Calculated properties

* Ge5SnS5Se (space group P3m1, no. 156), -3% equibiaxial strain in (10-10): DFT (PBEsol) (remark: doubtful: the cells may differ in a second way, such as a distortion that only some of them made, so their differences needn't come from the stated change) V/N 20 A^3/atom
* CO2 (space group P42/mnm, no. 136): HSE06+D3 calculated minimum direct band gap 8.740 eV, Hill shear modulus 2.70 GPa, VRH Young's modulus 7.08 GPa, elastic stiffness coefficient c11 6.38 GPa, elastic stiffness coefficient c12 5.84 GPa, elastic stiffness coefficient c13 5.51 GPa; vs experiment: CO2 (solid, Pa-3): Young's modulus 13.12 GPa (80 K)